When orthorhombic YBiOS2 in No. 46 is calculated with r²SCAN+D3(BJ) (remark: doubtful: it includes the strain energy of another functional's geometry), the enthalpy of mixing ΔH_mix from the Ibam end members Bi2OS2 and Y2OS2 is -2.890 meV atom⁻¹.
We ran LDA on monoclinic YBi3O2S4 in No. 8 (remark: doubtful: it includes the strain energy of another functional's geometry) and found that its enthalpy of mixing ΔH_mix from the Ibam end members Bi2OS2 and Y2OS2 is 3.027 meV atom⁻¹.